Tl2Pt3S4 (space group R-3m, no. 166) by r2SCAN+rVV10 → volume 24.3 Å³ per atom
CaYAu2 (space group Fm-3m, no. 225) by DFT (PBE) → volume 23.5 Å³ per atom
Cs2I3 (space group P-3m1) by r2SCAN+rVV10 → volume 59.3 Å³ per atom
TlCuFe2Te4 (space group Fmm2) by r2SCAN+rVV10 → volume 32.6 Å³ per atom